When an I atom (bonded to Hf, and to Mo of the surface) of intact adsorbed HfI4 on (110) surface of molybdenum with a 2×1 superstructure of oxygen in threefold hollows at half-monolayer coverage (coverage 0.89 per nm²) is calculated with r2SCAN ΔSCF on r2SCAN+rVV10 geometries (remark: its lab check passed, but had no case like this), the core-level I 3d5/2 binding energy (from the Fermi level, calibrated to one measured line) is 619.64 eV.